Compound  Functional  Remark  Harmonic heat capacity (500 K) [J/(g K)]  Harmonic heat capacity (600 K) [J/(g K)]
amorphous Al52Ti35Ta13 oxide  r2SCAN+rVV10  a learned potential made the glass  0.718  0.751